According to PBEsol, orthorhombic Sn₂BiTaO₆ in No. 38 has an electron effective mass m* of 0.72 m₀.
According to PBEsol, monoclinic LaPb₂TaO₆ in No. 12 (+3% equibiaxial strain in (001), other strain components zero) has an electron effective mass m* of 0.36 m₀.
At the PBE level, monoclinic In₂GeSiO₇ in No. 6 shows an electron effective mass m* of 0.27 m₀.
At the PBEsol level, tetragonal La₂ScInO₆ in No. 123 shows an electron effective mass m* of 0.80 m₀.
At the PBEsol level, KAlTi2O6 in Amm2 shows an electron effective mass m* of 2.22 m₀.
According to PBE, monoclinic YInN₂ in No. 8 has an electron effective mass m* of 0.16 m₀.
According to PBE, cubic K₂SeBr₆ in No. 225 (+1% strain along the [110] axis, no transverse cell relaxation) (remark: doubtful) has an electron effective mass m* of 0.40 m₀.
At the LDA level, an ultrathin sheet of BiSbI₆ (εxx = +2%, other strain components zero, x ∥ shortest lattice vector) shows an electron effective mass m* of 0.33 m₀.
According to PBE, rhombohedral ordered Cd₀.₅Zn₀.₅Te in No. 160 has an electron effective mass m* of 0.06 m₀.
According to PBEsol, monoclinic Sc₂GeSiO₇ in No. 8 has an electron effective mass m* of 2.21 m₀.
At the PBEsol level, monoclinic YGaAl₄N₆ in No. 8 (+3% (100) biaxial strain) shows an electron effective mass m* of 0.25 m₀.
According to PBE+D3(BJ), GaAl4P5 in Imm2 (+0.5% uniaxial strain along [010]) (remark: doubtful) has an electron effective mass m* of 0.34 m₀.
According to PBEsol, pre-perovskite PbTiO3 in I4/m (+3% biaxial strain in the (001) plane) has an electron effective mass m* of 1.06 m₀.
At the rev-vdW-DF2 level, monoclinic H₄SnN₂F₂ in No. 12 shows an electron effective mass m* of 0.41 m₀.
According to PBE, tetragonal WO₃ in No. 129 (-1% (001) biaxial strain) (remark: doubtful) has an electron effective mass m* of 0.25 m₀. When unstrained WO3 (P21/c) is measured, the electron mass is 0.9 m_e (298 K, approximate value).
At the r²SCAN level, Ba2PbTiO6 in Pmm2 (-2.4% uniaxial strain along [100]) shows an electron effective mass m* of 0.28 m₀.
At the PBEsol level, rhombohedral Ga₆AlP₃As₄ in No. 160 (under uniaxial strain of +3% in the [11-20] direction) shows an electron effective mass m* of 0.17 m₀.
At the PBE level, trigonal Ga₂AlN₃ in No. 156 shows an electron effective mass m* of 0.21 m₀.
At the PBE level, rhombohedral ordered MgSn₀.₅Ge₀.₅O₃ in No. 146 shows an electron effective mass m* of 0.31 m₀.
At the rev-vdW-DF2 level, monoclinic ordered W₀.₅Mo₀.₅O₃ in No. 6 (+1% (001) biaxial strain) (remark: doubtful) shows an electron effective mass m* of 0.86 m₀.
At the PBE+D3(BJ) level, monoclinic ZrPtS₂Se₂ in No. 10 (remark: doubtful) shows an electron effective mass m* of 0.47 m₀.
At the PBE level, hexagonal ordered AgIn₀.₅Ga₀.₅O₂ in No. 187 shows an electron effective mass m* of 0.28 m₀.
According to PBEsol, CdPbSeTe in P3m1 (remark: doubtful) has an electron effective mass m* of 0.34 m₀.
At the PBE+U level, monoclinic CSiO₄ in No. 5 shows an electron effective mass m* of 0.63 m₀.
According to RPBE, rhombohedral ordered Mg₀.₅Cd₀.₅Sn₀.₅Ge₀.₅O₃ in No. 146 (+2% strain along the [1-100] axis, no transverse cell relaxation) has an electron effective mass m* of 0.23 m₀.
According to PBE, hexagonal Ba₃ReH₇ in No. 194 has an electron effective mass m* of 1.71 m₀.
According to r²SCAN, cubic NaPbI₃ in No. 221 has an electron effective mass m* of 0.18 m₀.
According to PBEsol, diopside (CaMgSi₂O₆) in No. 15 has an electron effective mass m* of 0.43 m₀.
According to PBEsol, AuCu2I3 in P3m1 (-2.4% uniaxial strain along [11-20]) has an electron effective mass m* of 0.10 m₀.
At the PBE level, an ultrathin sheet of ordered InSe₀.₇₅S₀.₂₅ (strained +2.4% along both in-plane axes) shows an electron effective mass m* of 0.19 m₀.
At the PBE level, Zn2SnO4 in Pbam (+0.5% biaxial strain in the (001) plane) shows an electron effective mass m* of 0.16 m₀. In experiments on unstrained Zn2SnO4 (Fd-3m), the electron mass is 0.23 m_e.
According to PBEsol, BaSrNBr in R3m (+2.4% uniaxial strain along [0001], other dimensions held) has an electron effective mass m* of 0.60 m₀.